a-In–Ga–Zn–O with cation ratio In:Ga:Zn = 2:1:2, H atom (of a hydroxyl; nearest O at 0.973 and 2.07 Å; its O has Zn at 1.94 Å (which has 4 O), Zn at 2.03 Å (4 O), In at 2.43 Å (6 O)) at interstitial H (charge -1; as a hydroxyl; nearest metals Zn at 2.3 Å, In at 2.5 Å, Zn at 2.5 Å, In at 2.6 Å and Ga at 2.7 Å)
functional: LAK on r²SCAN geometries
remark: such values missed their lab check, which had only other elements; a learned potential made the glass; it may ionize in a larger cell; metals trap two of the electrons, and in HSE06 such forms are almost never as stable as charge +1; includes a lasting rearrangement of the glass
quadrupole coupling C_Q of ²H: 0.266 MHz
field-gradient asymmetry η: 0.01

a-C:H network whose H atomic fraction is 36% (represented by C₉₆H₅₄), reaction C=C + H2O → C(OH)-CH of one molecule with one C=C bond, for the bond that gave the lowest TS in the search
functional: r²SCAN on r²SCAN+rVV10 geometries
remark: barely checked against measurements; the glass is a bond-switching model; probably about 0.2 eV too low, to judge by coupled cluster on molecules
activation barrier (from the molecule's lowest state beside the bond): 1.82 eV

HCl on Mo/N-terminated β-Mo₂N(001)
functional: rev-vdW-DF2
remark: this method missed its lab check on binding energies; some starts fell apart, so it may be short-lived
harmonic free energy of adsorption at 10 Pa (200 °C): 0.53 eV
harmonic free energy of adsorption at 10 Pa (300 °C): 0.72 eV
harmonic free energy of adsorption at 10 Pa (400 °C): 0.92 eV

MgAgSb (space group F-43m), r2SCAN structure
functional: LAK + Boltzmann transport with a constant mean free path
remark: not checked against measurements; without dispersion, so weakly bound layers or chains may lie too far apart
transverse orbital magnetoresistance Δρ/ρ (averaged over three axes, with field times mean free path at 100 T nm): 2.0 %
transverse orbital magnetoresistance Δρ/ρ (averaged over three axes, with field times mean free path at 1000 T nm): 78 %
longitudinal orbital magnetoresistance Δρ/ρ (averaged over three axes, with field times mean free path at 100 T nm): 1.4 %
longitudinal orbital magnetoresistance Δρ/ρ (averaged over three axes, with field times mean free path at 1000 T nm): 21 %

Si (space group Fd3̄m), ordered alloy with Sb substituting for 1 of 16 Si atoms, neutral Si₁₅Sb supercell, space group F4̄3m, (111)[112̄] shear, all other stress components relaxed
functional: DFT (r2SCAN)
volume change (at 1.4% shear strain): 0.0 %
volume change (at 3.5% shear strain): 0.0 %
volume change (at 7% shear strain): -0.1 %
volume change (at 10.5% shear strain): -0.3 %
volume change (at 14% shear strain): -0.6 %
volume change (at 17.5% shear strain): -0.9 %

CaIr₂Ge₂ (calcium iridium germanide) (space group I4/mmm), r2SCAN lattice parameters and atomic positions
functional: LAK
ballistic conductance per area (across the (001) plane): 0.473 ×10¹⁵ S/m²
ballistic conductance per area (across the (100) plane): 0.359 ×10¹⁵ S/m²
ballistic conductance per area (across the (110) plane): 0.343 ×10¹⁵ S/m²
ballistic conductance per area (across the (101) plane): 0.377 ×10¹⁵ S/m²
ballistic conductance per area (across the (111) plane): 0.353 ×10¹⁵ S/m²

gas-phase reaction Cd(NMe2)2 → Cd(NMe2) + NMe2
functional: a collision-limit estimate on CCSD(T)//PBE0-D3(BJ)
remark: not checked against measurements; a large T1 diagnostic
log10 of an upper bound on the high-pressure rate constant in s⁻¹ (200 °C): -4.2
log10 of an upper bound on the high-pressure rate constant in s⁻¹ (300 °C): 0.0
log10 of an upper bound on the high-pressure rate constant in s⁻¹ (400 °C): 3.0

CHCCC + H⁻ channel of DEA to gaseous C₄H₂, parent molecule: butadiyne
functional: r²SCAN-D4//ωB97X-D3(BJ)
remark: not checked against measurements
thermochemical threshold energy at 0 K: 4.71 eV

AlCl3 adsorbed on bare monoclinic WO3(001), coverage 0.92 per nm², intact
functional: r²SCAN+rVV10
remark: not checked against measurements; counts from the monomer, though the vapour can be largely dimers
adsorption energy (negative if bound): -2.12 eV

loss of one Br atom from adsorbed SiHBr₂ to the surface, forming SiHBr* and Br*, on Si-terminated NbSi₂(101̄2)
functional: harmonic transition-state theory on r²SCAN+rVV10//rev-vdW-DF2
remark: the same calculation in rev-vdW-DF2 missed its lab check on barriers; no saddle, as the path falls straight to the products
log10 of the forward rate constant in s⁻¹ (200 °C): 13.0
log10 of the forward rate constant in s⁻¹ (300 °C): 13.1
log10 of the forward rate constant in s⁻¹ (400 °C): 13.0
log10 of the backward rate constant in s⁻¹ (300 °C, per site at unit coverages): 5.0

dissociation step *COOH → *CO + *OH on the (211) facet of Rh
functional: harmonic transition-state theory on rev-vdW-DF2
remark: this method missed its lab check on barriers
log10 of the forward rate constant in s⁻¹ (200 °C): 8.6
log10 of the forward rate constant in s⁻¹ (300 °C): 9.5
log10 of the forward rate constant in s⁻¹ (400 °C): 10.2
log10 of the backward rate constant in s⁻¹ (300 °C, per site at unit coverages): -0.1

CaF2 (space group Fm-3m), As on Ca's site
functional: hybrid DFT (HSE06)
emission width at 300 K (hole capture at charge 0): 0.92 eV

gas-phase dissociation CF3C≡CF → C3F3 + F, parent molecule: tetrafluoropropyne
functional: ωB97M-V//ωB97X-D3(BJ)
remark: not checked against measurements
bond dissociation energy at 0 K: 4.98 eV

4H-SiC(0001) with a monolayer of OH (one on each top-layer Si), etch step (*C)3Si(OH) + HBr(g) → (*C)2SiBr(OH) + *CH (HBr breaking the Si-C back bond), 0.98 nm² surface cell
functional: transition-state theory on HSE06-D3(BJ)//r²SCAN+rVV10
remark: r2SCAN+rVV10 missed its lab check on barriers; on the hexagonally stacked one of this polytype's two terraces
log10 of the rate of crossing the barrier in s⁻¹ (from the gas at 1 Torr, per free site, 25 °C): -57.9
log10 of the rate of crossing the barrier in s⁻¹ (from the gas at 1 Torr, per free site, 250 °C): -32.2
log10 of the rate of crossing the barrier in s⁻¹ (from the gas at 1 Torr, per free site, 600 °C): -18.5
log10 of the rate constant of crossing the barrier in s⁻¹ (from the adsorbed state, 25 °C): -53.0
log10 of the rate constant of crossing the barrier in s⁻¹ (from the adsorbed state, 250 °C): -25.3
log10 of the rate constant of crossing the barrier in s⁻¹ (from the adsorbed state, 600 °C): -10.5

clean (110) facet of W, tricarbonyl(cycloheptatriene)molybdenum adsorbed on a full inhibitor layer of acetylacetone (enol) (bound by Hacac → C5H7O2* + ½ H2; 2.7 per nm²), 1.48 nm² supercell
functional: optB88-vdW//r²SCAN+rVV10
remark: not checked against measurements
molecular adsorption energy (negative if bound): -0.75 eV

uncovered (0001) face of ruthenium, C atom (bonded to 2 C, and to 3 Ru of the surface; one of 2 alike) of intact adsorbed 3-hexyne, 0.99 nm⁻² coverage
functional: r²SCAN on r²SCAN+rVV10 geometries
Bader charge of C (ground state): -0.35 e
Bader charge of C (with the core hole, counting its charge): -1.12 e
adsorbate's gain of Bader electrons with the core hole (which overstates the charge transfer): 1.00
range of the initial-state C 1s shifts over the like atoms (highest less lowest): 0.09 eV